Simulation summary

## CaGe4O9 (C2, #5), biaxially strained by +1% in the (010) plane
DFT (PBEsol) results
calculated band-gap energy: 3.08 eV

## GaBN2 (P3m1, #156)
DSH results
calculated band-gap energy: 5.23 eV